At the HSE06 (partly with r²SCAN force constants) + T-matrix and Boltzmann transport level, Be incorporated on the Si sublattice (BeSi) in 3C-SiC (1×10²⁰ cm⁻³ of defects in the -2 charge state, neglecting phonon-carrier scattering) (remark: the same calculation in r2SCAN missed its lab check on dopants that give free carriers; the defect's scattering is probably a little low; the change in the bonds probably reaches beyond the atoms calculated) shows a κL (300 K, defect IFC perturbation only) of 370 W/(m K).